Computed values

BEEF-vdW run on orthorhombic Si2CSn (Fmm2), (010) in-plane biaxial strain of +1.5% finished: mean atomic volume = 19.5 Å^3/atom
GGA-PBEsol run on cubic Ti3InN (Pm-3m), ε_[001] = +4.5%, uniaxial finished: mean atomic volume = 14.4 Å^3/atom